First-principles data

A H_i center in SiP2O7 [P63/m] was studied in derived from HSE06, and from the study of a defect (r2SCAN, against HSE06's band edges), where its formation energy of H⁺ with the Fermi level at the H donor level equals 2.76 eV.
A H_i center in hexagonal Dy2O3 was studied in derived from HSE06, and from the study of a defect (r2SCAN, against HSE06's band edges) (remark: 4f levels left out), where its formation energy of H⁺ with the Fermi level at the H donor level equals 2.03 eV.
Within derived from HSE06, and from a hydrogen-like model (on r2SCAN's band mass), and from the study of a defect (r2SCAN, against HSE06's band edges), a H_i center in bixbyite In2O3 [Ia-3] is found to have a formation energy of H⁺ with the Fermi level at the H donor level of 0.81 eV.
Within derived from HSE06, and from a hydrogen-like model (on r2SCAN's band mass), and from the study of a defect (r2SCAN, against HSE06's band edges), a H_i center in Sn3GeO8 [Immm] is found to have a formation energy of H⁺ with the Fermi level at the H donor level of 0.97 eV.